Calculated properties

When rhombohedral Sc2Zn2Zr3(11-20) (space group R3m, No. 160) (9.5 Å film) is calculated with HSE03, the workfunction is 3.69 eV.
We ran HSE12s on the (10-10) surface of Cs5CuAs2 (space group R-3m) (8.8 Å film) and found that its workfunction is 1.55 eV.
When the (100) surface of NbSiSb (space group P4/nmm) (9.1 Å film) is calculated with DFT (LDA), the workfunction is 4.61 eV.
When tetragonal Np(100) (space group P4/nmm, No. 129) (11.4 Å film) is calculated with DFT-HSE06, the workfunction is 3.61 eV.
When the (100) surface of Ba8Ca (space group I4/mmm) (19.1 Å film) is calculated with DFT-r2SCAN, the workfunction is 2.34 eV.
We ran DFT-r2SCAN on the (10-10) surface of Sc2PdGa3 (space group P63/mmc) (4.6 Å film) and found that its workfunction is 3.54 eV.
When a freestanding sheet of rhombohedral NbS8Zr3 (space group R-3m, No. 166) (2 layers) is calculated with DFT-r2SCAN, the workfunction is 5.48 eV.
We ran OFR2 on a freestanding sheet of monoclinic Mo2Nb2S10W (space group Cm, No. 8) (2 layers) and found that its workfunction is 5.82 eV.
We ran MS1 on tetragonal IrMg2Si2(100) (space group P4/mbm, No. 127) (15.5 Å film) and found that its workfunction is 4.11 eV.
When a Br-for-Te substitution (Br_Te) (6-fold site) in a sheet of Te5V (1 in 30) is calculated with BEEF-vdW (remark: doubtful), the workfunction is 4.52 eV.
When orthorhombic Au2Mg3Zn2(100) (space group Cmmm, No. 65) (10.1 Å film) is calculated with r²SCAN+SOC, the workfunction is 4.15 eV.
We ran DFT-PBEsol on the (110) surface of GeTe (space group P4/m) (13.8 Å film) and found that its workfunction is 4.40 eV. In the lab, GeTe (R3m) shows a work function of 4.8 eV (2e+20 carriers per cm³, p-type, from Al-Al2O3-GeTe junction, tunnelling).
We ran DFT (LDA) on rhombohedral NTi3(10-10) (space group R-3c, No. 167) (7.3 Å film) and found that its workfunction is 3.15 eV.
We ran HSE12s+SOC on a (100)-oriented film of PScSr (about 10 Å thick (on the ordered crystal's own axes), with Y for the outermost Sc) and found that its workfunction is 2.82 eV.
When trigonal In3Ir2(0001) (space group P-3m1, No. 164) (5.5 Å film) is calculated with r²SCAN+SOC, the workfunction is 4.66 eV.
When orthorhombic Ca3FeN3(001) (space group Cmcm, No. 63) (12.4 Å film) is calculated with vdW-DF-cx, the workfunction is 3.07 eV.